Computed values

BaPd2In2 (C2/m, #12) / r2SCAN meta-GGA / mean atoms-in-molecules (AIM) basin volume for Ba 27.4 Å^3 / mean atoms-in-molecules (AIM) basin volume for Pd 24.4 Å^3 / mean atoms-in-molecules (AIM) basin volume for In 25.0 Å^3
RbAuH2F8 (C2/m, #12) / r²SCAN+rVV10 / mean atoms-in-molecules (AIM) basin volume for Rb 26.2 Å^3 / mean atoms-in-molecules (AIM) basin volume for Au 11.3 Å^3 / mean atoms-in-molecules (AIM) basin volume for H 1.1 Å^3 / mean atoms-in-molecules (AIM) basin volume for F 15.4 Å^3
eta-diiron carbide / r2SCAN meta-GGA / mean atoms-in-molecules (AIM) basin volume for Fe 9.8 Å^3 / mean atoms-in-molecules (AIM) basin volume for C 8.7 Å^3
Mg3Pd12Ag (P4/mmm, #123) / r2SCAN meta-GGA / mean atoms-in-molecules (AIM) basin volume for Mg 5.3 Å^3 / mean atoms-in-molecules (AIM) basin volume for Pd 17.7 Å^3 / mean atoms-in-molecules (AIM) basin volume for Ag 14.9 Å^3
ZnCoI4 (I4_1/a, #88) / r²SCAN+U+rVV10 / mean atoms-in-molecules (AIM) basin volume for Zn 15.6 Å^3 / mean atoms-in-molecules (AIM) basin volume for Co 15.4 Å^3 / mean atoms-in-molecules (AIM) basin volume for I 45.8 Å^3
Ba14SrIr (Imm2, #44) / r2SCAN meta-GGA / mean atoms-in-molecules (AIM) basin volume for Ba 60.6 Å^3 / mean atoms-in-molecules (AIM) basin volume for Sr 71.7 Å^3 / mean atoms-in-molecules (AIM) basin volume for Ir 47.5 Å^3
V2Te9 (C2/c, #15) / r²SCAN+rVV10 / mean atoms-in-molecules (AIM) basin volume for V 11.2 Å^3 / mean atoms-in-molecules (AIM) basin volume for Te 36.0 Å^3
FeRh2Pd (R-3m, #166) / r2SCAN meta-GGA / mean atoms-in-molecules (AIM) basin volume for Fe 10.5 Å^3 / mean atoms-in-molecules (AIM) basin volume for Rh 15.1 Å^3 / mean atoms-in-molecules (AIM) basin volume for Pd 14.8 Å^3
DyFe6Ga6 (Immm, #71) / r2SCAN meta-GGA / mean atoms-in-molecules (AIM) basin volume for Dy 15.4 Å^3 / mean atoms-in-molecules (AIM) basin volume for Fe 12.7 Å^3 / mean atoms-in-molecules (AIM) basin volume for Ga 15.4 Å^3
MnVBr4 (P2/m, #10) / r²SCAN+U+rVV10 / mean atoms-in-molecules (AIM) basin volume for Mn 12.0 Å^3 / mean atoms-in-molecules (AIM) basin volume for V 12.2 Å^3 / mean atoms-in-molecules (AIM) basin volume for Br 33.2 Å^3
TiTaCr (Imma) / r2SCAN meta-GGA / mean atoms-in-molecules (AIM) basin volume for Ti 11.9 Å^3 / mean atoms-in-molecules (AIM) basin volume for Ta 20.9 Å^3 / mean atoms-in-molecules (AIM) basin volume for Cr 16.1 Å^3
Cs3AgSn2Cl9 (P-3m1, #164) / r²SCAN+rVV10 / mean atoms-in-molecules (AIM) basin volume for Cs 38.9 Å^3 / mean atoms-in-molecules (AIM) basin volume for Ag 17.9 Å^3 / mean atoms-in-molecules (AIM) basin volume for Sn 18.3 Å^3 / mean atoms-in-molecules (AIM) basin volume for Cl 31.7 Å^3
TaRh3Zn2 (Cmmm, #65) / r2SCAN meta-GGA / mean atoms-in-molecules (AIM) basin volume for Ta 12.2 Å^3 / mean atoms-in-molecules (AIM) basin volume for Rh 16.9 Å^3 / mean atoms-in-molecules (AIM) basin volume for Zn 11.1 Å^3
K6Hg2O (Fm-3m, #225) / r2SCAN meta-GGA / mean atoms-in-molecules (AIM) basin volume for K 29.2 Å^3 / mean atoms-in-molecules (AIM) basin volume for Hg 73.6 Å^3 / mean atoms-in-molecules (AIM) basin volume for O 20.9 Å^3
Pd4AuIn (C2/m, #12) / r2SCAN meta-GGA / mean atoms-in-molecules (AIM) basin volume for Pd 16.0 Å^3 / mean atoms-in-molecules (AIM) basin volume for Au 17.9 Å^3 / mean atoms-in-molecules (AIM) basin volume for In 14.4 Å^3
TbNiIn2 (Cmcm, #63) / r2SCAN meta-GGA / mean atoms-in-molecules (AIM) basin volume for Tb 18.4 Å^3 / mean atoms-in-molecules (AIM) basin volume for Ni 17.6 Å^3 / mean atoms-in-molecules (AIM) basin volume for In 23.2 Å^3
ScPd4Sn (C2/m, #12) / r2SCAN meta-GGA / mean atoms-in-molecules (AIM) basin volume for Sc 10.0 Å^3 / mean atoms-in-molecules (AIM) basin volume for Pd 18.0 Å^3 / mean atoms-in-molecules (AIM) basin volume for Sn 16.9 Å^3
CoCrV4O12 (P1, #1) / r²SCAN+U / mean atoms-in-molecules (AIM) basin volume for Co 9.4 Å^3 / mean atoms-in-molecules (AIM) basin volume for Cr 7.8 Å^3 / mean atoms-in-molecules (AIM) basin volume for V 7.6 Å^3 / mean atoms-in-molecules (AIM) basin volume for O 15.5 Å^3
Ta3Sb2S6 (P6_3/mcm, #193) / r2SCAN meta-GGA / mean atoms-in-molecules (AIM) basin volume for Ta 12.9 Å^3 / mean atoms-in-molecules (AIM) basin volume for Sb 34.5 Å^3 / mean atoms-in-molecules (AIM) basin volume for S 22.5 Å^3
FeNiGe (P6_3/mmc, #194) / r2SCAN meta-GGA / mean atoms-in-molecules (AIM) basin volume for Fe 10.7 Å^3 / mean atoms-in-molecules (AIM) basin volume for Ni 11.6 Å^3 / mean atoms-in-molecules (AIM) basin volume for Ge 14.0 Å^3
Rb3CaGe2Cl9 (P-3m1) / r²SCAN+rVV10 / mean atoms-in-molecules (AIM) basin volume for Rb 30.7 Å^3 / mean atoms-in-molecules (AIM) basin volume for Ca 12.4 Å^3 / mean atoms-in-molecules (AIM) basin volume for Ge 15.2 Å^3 / mean atoms-in-molecules (AIM) basin volume for Cl 33.3 Å^3
BaEu2F8 (C2/m) / r2SCAN meta-GGA / mean atoms-in-molecules (AIM) basin volume for Ba 23.2 Å^3 / mean atoms-in-molecules (AIM) basin volume for Eu 14.1 Å^3 / mean atoms-in-molecules (AIM) basin volume for F 13.8 Å^3
GdTc2P2 (I4/mmm, #139) / r2SCAN meta-GGA / mean atoms-in-molecules (AIM) basin volume for Gd 16.7 Å^3 / mean atoms-in-molecules (AIM) basin volume for Tc 16.2 Å^3 / mean atoms-in-molecules (AIM) basin volume for P 16.5 Å^3
Y2Au4Al3 (Cmce, #64) / r2SCAN meta-GGA / mean atoms-in-molecules (AIM) basin volume for Y 15.4 Å^3 / mean atoms-in-molecules (AIM) basin volume for Au 28.9 Å^3 / mean atoms-in-molecules (AIM) basin volume for Al 8.7 Å^3
TaNi2Se2S (P2_1/m, #11) / r²SCAN+rVV10 / mean atoms-in-molecules (AIM) basin volume for Ni 11.6 Å^3 / mean atoms-in-molecules (AIM) basin volume for Ta 12.9 Å^3 / mean atoms-in-molecules (AIM) basin volume for Se 26.0 Å^3 / mean atoms-in-molecules (AIM) basin volume for S 23.2 Å^3
NbNi9Al2 (P4/mmm) / r2SCAN meta-GGA / mean atoms-in-molecules (AIM) basin volume for Nb 11.9 Å^3 / mean atoms-in-molecules (AIM) basin volume for Ni 12.6 Å^3 / mean atoms-in-molecules (AIM) basin volume for Al 5.2 Å^3
Tl2CeI4Br2 (C2/m, #12) / r²SCAN+rVV10 / mean atoms-in-molecules (AIM) basin volume for Tl 34.9 Å^3 / mean atoms-in-molecules (AIM) basin volume for Ce 19.5 Å^3 / mean atoms-in-molecules (AIM) basin volume for I 46.6 Å^3 / mean atoms-in-molecules (AIM) basin volume for Br 38.7 Å^3
BaPdP2 (Amm2, #38) / r²SCAN+rVV10 / mean atoms-in-molecules (AIM) basin volume for Ba 27.1 Å^3 / mean atoms-in-molecules (AIM) basin volume for Pd 23.3 Å^3 / mean atoms-in-molecules (AIM) basin volume for P 23.8 Å^3
Ba2FeSbSe5 (Pnma) / r²SCAN+rVV10 / mean atoms-in-molecules (AIM) basin volume for Ba 27.5 Å^3 / mean atoms-in-molecules (AIM) basin volume for Fe 12.7 Å^3 / mean atoms-in-molecules (AIM) basin volume for Sb 24.4 Å^3 / mean atoms-in-molecules (AIM) basin volume for Se 34.7 Å^3
Ba5Gd8Zn4O21 (I4/m) / r2SCAN meta-GGA / mean atoms-in-molecules (AIM) basin volume for Ba 23.5 Å^3 / mean atoms-in-molecules (AIM) basin volume for Gd 14.1 Å^3 / mean atoms-in-molecules (AIM) basin volume for Zn 9.6 Å^3 / mean atoms-in-molecules (AIM) basin volume for O 13.7 Å^3
Ir2PdAl8 (Immm, #71) / r2SCAN meta-GGA / mean atoms-in-molecules (AIM) basin volume for Ir 38.1 Å^3 / mean atoms-in-molecules (AIM) basin volume for Pd 26.3 Å^3 / mean atoms-in-molecules (AIM) basin volume for Al 7.9 Å^3
FeAlF6 (P-31c, #163) / r²SCAN+U / mean atoms-in-molecules (AIM) basin volume for Fe 7.3 Å^3 / mean atoms-in-molecules (AIM) basin volume for Al 3.0 Å^3 / mean atoms-in-molecules (AIM) basin volume for F 13.0 Å^3